Simulation summary

ordered AgBS0.5Se1.5(100) (C2, #5) (4.5 Å slab) was studied in HLE17, where its electron affinity equals 5.14 eV. Within GGA-PBEsol, Sc3PdGa2 (P4/mmm) is found to have an average volume per atom of 17.9 Å³ per atom.